Simulation summary

According to a mean-field microkinetic model on optB88-vdW//rev-vdW-DF2 (worse than guessing on published processes), thermally activated ALD of Ir on the (211) face of iridium by dosing Ir(EtCp)(1,5-COD) and then H$_2$O (doses: 10 Pa for 2 s then 100 Pa for 10 s, with 5 s purges, cod: 1,5-cyclooctadiene) (remark: this model missed its lab check; every site acts as a step edge in the model; the precursor already loosens a ligand as it lands; the model has no sink for the precursor's carbon, so any that stays limits growth; no growth of Ir, with solid C favoured; that may be false, as this functional puts deposition too far uphill) has a net growth per cycle of iridium at a deposition temperature of 100 °C of 0.00 atoms/nm², a net growth per cycle of iridium at a deposition temperature of 200 °C of 0.00 atoms/nm² and a net growth per cycle of iridium at a deposition temperature of 300 °C of 0.00 atoms/nm².